Simulation summary

amorphous Si3N4 with 4.3 NH2 and 4.3 NH per nm², intact adsorbed RuO4, coverage 0.86 per nm²
functional: r2SCAN on r2SCAN+rVV10 geometries
remark: one small patch, and a learned potential made the glass; the surface is metastable, as it has a lower form; a bond of the surface opens
vacuum level (VL) shift due to the adsorbate, referenced to the adsorbate-free surface: 1.33 eV

amorphous SiO2 with 4.1 Si-CH3 groups/nm², reacted BF3 (split into CH3BF2 (with CH3 from the slab, with no bond to the surface) and F (on Si)), adsorbed at an areal density of 0.69/nm²
functional: r2SCAN on r2SCAN+rVV10 geometries
remark: one small patch, and a learned potential made the glass; other products may be lower
vacuum level (VL) shift due to the adsorbate, referenced to the adsorbate-free surface: 0.33 eV